LDA predicts that Zr2TiNiSi4 in Pm (remark: doubtful: it includes the strain energy of another functional's geometry) has a formation energy per atom of -0.71 eV atom⁻¹.
SCAN+rVV10 predicts that LiS8 in P-1, No. 2 has a mean atomic volume of 20.9 A^3/atom.
MACE-MPA-0 (machine-learned potential) gives CsMgN3O6 in R3, No. 146 a mean atomic volume of 15.3 A^3/atom.
PBEsol predicts that TaCo2As2 in P-3m1, No. 164 (lattice parameters set to TaCo2P2 values) has a min. optical phonon freq. at Γ (imag. as negative) of 164.1 1/cm.
r2SCAN predicts that Be3ZnS3Se in R3m has an effective mass of electrons of 0.38 m0.
OFR2 gives SrCaLaTaO6 in Cm a directionally averaged hole effective mass (harmonic mean) of 3.791 m0.
r2SCAN predicts that GaAlSb2 in R3m has a mean atomic volume of 29.2 A^3/atom.
r2SCAN+D4 predicts that Ga2B3As3Sb2 in Imm2, No. 44 has a mean atomic volume of 18.7 A^3/atom.
PET-OMat-S (machine-learned potential) predicts that Ir3NiSi2 in P-4m2, No. 115 has a min. optical phonon freq. at Γ (imag. as negative) of 97.15 1/cm.
r2SCAN predicts that FeTaO4 in F222, No. 22 has a formation energy per atom of -2.49 eV atom⁻¹.
LDA predicts that Hf2AlN3 in Immm, No. 71 (remark: doubtful: it includes the strain energy of another functional's geometry) has a formation energy per atom of -1.84 eV atom⁻¹.
PET-OMAD-S (machine-learned potential) gives Au4In7Cu in P-43m a longitudinal wave speed c_L in a polycrystal of 2.890 km s⁻¹, a polycrystalline shear wave velocity of 0.981 km s⁻¹ and an elastic-constant Debye temperature T_D of 118.0 K.